[a search for hops corrected in HSE06 (with a learned potential, which alone relaxed some or all structures)] Mg3 Mn1 O4 in R-3m, rhombohedral, ion: Mg, by: vacancy, directions: 1 (remark: here with no correction for the supercell's size): migration barrier for Mg by vacancies along the easiest path, by HSE06 = 1.91 eV